Computed values

Crystal & Case & Theory & Remark & net Ru growth per cycle at 400 °C [atoms/nm²] \\
\hline
thermal ALD of Ru on Ru(0001) from RuOF4, then NH3, then H2 & doses: 10 Pa for 2 s then 100 Pa for 10 s then 100 Pa for 10 s, with 5 s purges & a mean-field microkinetic model on r²SCAN+rVV10//rev-vdW-DF2 (worse than guessing on published processes) & this model missed its lab check; depends on steps whose barriers are unknown; self-limited growth & 0.60 \\